According to LDA, TaZn5 (P-62m) has a computed bandgap energy of 0.00 eV. According to PBEsol, InGaPAs (Pmm2) has a computed bandgap energy of 0.26 eV. According to HSE06+D3(BJ), SOI2 (P21/m) (on the lattice of SOBr2) has a computed bandgap energy of 1.65 eV. According to HLE17, PbZn3STe3 (R3m) has a computed bandgap energy of 0.77 eV. At the r2SCAN+D3(BJ) level, SrPdF6 (Fm-3m) (+3% (001) biaxial strain) shows a computed bandgap energy of 2.59 eV. According to HSE06, Cu2SiSe3 (Imm2) (remark: doubtful) has a computed bandgap energy of 0.52 eV. At the HSE12s level, Gd3GaO (Pm-3m) (remark: not the ground state) shows a computed bandgap energy of 0.00 eV. According to PBEsol, IrPtGe (F-43m) has a computed bandgap energy of 0.00 eV.